First-principles data

ordered MoSe₀.₅S₁.₅ (P3m1) / r²SCAN and r²SCAN+rVV10 (remark: signs depend on the cell's orientation) / r33 (ionic): -0.21 pm/V / r51 (ionic): -0.02 pm/V / r22 (ionic): 0.00 pm/V / r13 (ionic): -0.03 pm/V
LiClO4·3H2O (P63mc) / r²SCAN and r²SCAN+rVV10 (remark: signs depend on the cell's orientation) / r33 (ionic): 1.47 pm/V / r13 (ionic): -0.51 pm/V / r51 (ionic): -0.17 pm/V
Ag₂MgS₄Si (I-4) / r2SCAN (remark: signs depend on the cell's orientation) / r41 (ionic): -1.16 pm/V / r63 (ionic): -1.09 pm/V / r51 (ionic): -0.14 pm/V / r13 (ionic): -0.17 pm/V
Ag₂CdS₃SiTe (Cm) / r2SCAN (remark: signs depend on the cell's orientation) / r51 (ionic): -1.18 pm/V / r13 (ionic): -0.98 pm/V / r42 (ionic): 1.67 pm/V / r53 (ionic): 0.08 pm/V / r11 (ionic): -0.22 pm/V / r31 (ionic): 0.31 pm/V
CAs2O5 (P1) / r²SCAN and r²SCAN+rVV10 (remark: signs depend on the cell's orientation) / r22 (ionic): 6.58 pm/V / r11 (ionic): -4.03 pm/V / r62 (ionic): -2.58 pm/V / r42 (ionic): -2.88 pm/V / r23 (ionic): -2.47 pm/V / r43 (ionic): 2.63 pm/V
W2MoSe2S4 (P-6m2) / r²SCAN and r²SCAN+rVV10 (remark: signs depend on the cell's orientation) / r22 (ionic): -0.01 pm/V
AgGaS₄Si (I-4) / r2SCAN (remark: signs depend on the cell's orientation) / r41 (ionic): 1.68 pm/V / r63 (ionic): 1.00 pm/V / r13 (ionic): 0.35 pm/V / r51 (ionic): 0.54 pm/V
BaGa₂Se₄ (I422) / r²SCAN and r²SCAN+rVV10 (remark: signs depend on the cell's orientation) / r41 (ionic): -0.27 pm/V
CuPt-ordered Ga₀.₅Al₀.₅As (R3m) / r2SCAN (remark: signs depend on the cell's orientation) / r22 (ionic): -0.70 pm/V / r33 (ionic): 0.89 pm/V / r13 (ionic): -0.33 pm/V / r51 (ionic): -0.44 pm/V
B₃O₅Rb (P2₁2₁2₁) / r2SCAN (remark: signs depend on the cell's orientation) / r52 (ionic): -0.51 pm/V / r63 (ionic): -0.39 pm/V / r41 (ionic): -0.38 pm/V
PbZrO4 (I41md) / r2SCAN (remark: signs depend on the cell's orientation) / r13 (ionic): 1.91 pm/V / r51 (ionic): -1.40 pm/V / r33 (ionic): -0.08 pm/V
C₂H₂O₄Pb (P2₁2₁2₁) / r²SCAN and r²SCAN+rVV10 (remark: signs depend on the cell's orientation) / r63 (ionic): 1.31 pm/V / r52 (ionic): 0.48 pm/V / r41 (ionic): -0.26 pm/V